Calculated properties

Calculations on the ScHfAg (100) surface (Pnma) (d_slab = 9.5 Å) with HSE06 yield a calculated energy band gap of 0.00 eV.

With r²SCAN, we obtain for the V_Al⁰ defect (next to 6 Al, 4 Cu and 4 Ir) in Ru3IrCu2Al6 (P4/mmm) (cell size N_atoms = 48) an average nearest-neighbor outward relaxation at the defect site of -0.055 Å and a greatest distance moved by any host atom of 0.134 Å.

With r²SCAN, we obtain for the Sc_Y defect in M'-yttrium tantalate (1/4 substitution) a substitution energy of 0.93 eV.

Calculations on the MgYAu4Zn2 (11-20) surface (R-3m) (d_slab = 11.2 Å) with HSE06 (remark: doubtful: it includes the strain energy of another functional's geometry) yield an E_surf of 1.03 J m-2.

Calculations on Ti3Co2Au3 (P-62m) with GGA-PBEsol yield an electronic DOS in a window of about ±0.2 eV centered on the Fermi energy of 0.769 states/eV per atom, a polycrystalline shear modulus in the Voigt-Reuss-Hill approximation of 70.35 GPa, a polycrystalline Young's modulus (Hill) of 186.9 GPa, a C11 of 305.8 GPa, a C12 of 131.6 GPa and a C13 of 136.9 GPa.

With r²SCAN, we obtain for the Mg2Zn3Ga4 (110) surface (Fmmm) (d_slab = 4.4 Å) a ⟨d_NN⟩ of 2.677 Å and a shortest interatomic distance d_min of 2.467 Å.

Calculations on the V_C⁰ defect in Hf2ZnC (P2_1/m) (32-site supercell, all Δμ = 0 relative to the elemental phases) with GGA-PBEsol yield a formation energy E_f of 2.80 eV.

With r2SCAN+D3(BJ), we obtain for silicon phosphide (R3m) an electron effective mass of 0.30 m0.

With r²SCAN, we obtain for CoPt4Ni3Si4 (Pm) an electronic DOS in a window of about ±0.4 eV centered on the Fermi energy of 0.288 states/eV per atom.

With mBEEF, we obtain for the V_Sn⁰ defect in ordered Sn0.2Ge0.2Si0.6 (C2/m) (30-site supercell, all Δμ = 0 relative to the elemental phases) (remark: doubtful: it includes the strain energy of another functional's geometry) a formation energy E_f of 2.08 eV.

Calculations on a two-dimensional crystal of ordered HfS1.5Se0.5 (Pm) (3-layer stack) with GAM yield a calculated energy band gap of 0.88 eV.

Calculations on the Sc_Ga⁰ defect in ScPt2Zn2Ga2 (R-3m) (28-site supercell, all Δμ = 0 relative to the elemental phases) with GGA-PBEsol yield a formation energy E_f of -0.82 eV.

With rSCAN, we obtain for Ta substituting for Bi in rhombohedral BiAlO3 (R3c) (1 in 8) a calculated maximum gap around the Fermi energy of 3.012 eV and a calculated HOMO-LUMO gap of 0.000 eV.

With GGA-PBEsol, we obtain for the ordered In0.6Ga0.4P0.2Sb0.8 (100) surface (Imm2) (d_slab = 4.4 Å) an ionization energy of 4.71 eV.

With r²SCAN, we obtain for the ZrTi2V2N5 (110) surface (I4/mmm) (d_slab = 6.4 Å) an electronic DOS in a window of about ±0.2 eV centered on the Fermi energy of 0.292 states/eV per atom and a largest atomic spin magnetic moment of 1.547 Bohr magnetons.

Calculations on MgTaIr2 (P4/mmm) with v2-sregTM yield an electronic DOS in a window of about ±0.4 eV centered on the Fermi energy of 0.571 states/eV per atom.

Calculations on the H_i⁰ defect in Han purple (I4/mmm) (40-site supercell, all Δμ = 0 relative to the elemental phases) with HSE06 (remark: doubtful: it includes the strain energy of another functional's geometry) yield a formation energy E_f of 2.12 eV.

Calculations on SrMg5Se6 (C2/m) with PET-OMAD-S+D3(BJ) (machine-learned potential) yield a K_0 of 63 GPa.

With r²SCAN, we obtain for Sr2Mg2SiSn (P21/m) a mean Si–neighbor distance (4 nearest neighbors) of 2.826 Å.

With r²SCAN, we obtain for the Mo_Al defect in Ti3AlC (R-3m) (1/7 substitution) an electronic DOS in a window of about ±0.4 eV centered on the Fermi energy of 0.563 states/eV per atom.

Calculations on a (10-10) slab of Y6MnSn2 (≈14-Å-thick layer with the outermost Sn substituted by Pb, indices in the ordered crystal's lattice basis) with HSE12 yield an electronic DOS in a window of about ±0.2 eV centered on the Fermi energy of 0.347 states/eV per atom, a near-E_F spin polarization of 38.49 % and a largest atomic spin magnetic moment of 4.183 Bohr magnetons.

Calculations on the CdHgZnSe3 (010) surface (Cm) (d_slab = 6.3 Å) with optB86b-vdW (remark: doubtful: it includes the strain energy of another functional's geometry) yield an E_surf of 0.42 J m-2.

Calculations on the Ta_Ti defect in TiCuAl2 (Cm) (1/9 substitution) with r²SCAN yield a cell parameter a of 4.842 Å, a cell parameter along the b axis of 2.799 Å, a c lattice constant of 9.022 Å, a ⟨d⟩ from the doped site to its 12 NNs of 2.788 Å and a ΔV/V (per-atom volumes) of 0.287 %.

With MACE-MPA-0 (machine-learned potential), we obtain for the Sn_As defect in B2 uranium arsenide (1/16 substitution) a substitution energy of 1.91 eV.

With GGA-PBEsol, we obtain for the V_O⁰ defect (3-fold site) in ScHf2NbO8 (I-4) (24-site supercell, all Δμ = 0 relative to the elemental phases) (remark: doubtful) a formation energy E_f of 5.72 eV.

Calculations on the MgFeIr2 (110) surface (Fm-3m) (d_slab = 8.5 Å) with LDA yield an electron work function of 4.42 eV.

With LDA, we obtain for a neutral Ca vacancy in NaCaCrH6 (F-43m) (36-atom cell) a cell spin magnetic moment of 10 Bohr magnetons and a largest atomic spin magnetic moment of 2.318 Bohr magnetons.

With HSE06, we obtain for the Ag_Mg defect in BaCaMg (I4mm) (1/9 substitution) a substitution energy of -0.30 eV.

Calculations on the ZrCu2Sn (10-10) surface (P6_3/mmc) (d_slab = 7.4 Å) with r²SCAN yield an E_surf of 1.80 J m-2.

With LDA, we obtain for Pd3Au3InSb (Pm) (remark: doubtful: it includes the strain energy of another functional's geometry) an E_f of -0.26 eV atom⁻¹.

Calculations on the AgZn2BO4 (100) surface (I-42m) (d_slab = 7.1 Å) with HSE06 yield an ionization energy of 7.36 eV.

With GGA-PBEsol, we obtain for Sn2GeTe2Se2 (C2/m) a K_0 of 49 GPa.